Computed values

We ran DFT-PBE on LiAlSe2 (No. 156) and found that its volumetric mass density is 3.17 g cm⁻³, its energy relative to competing phases is 147 meV/atom and its cohesion energy is 3.52 eV per atom.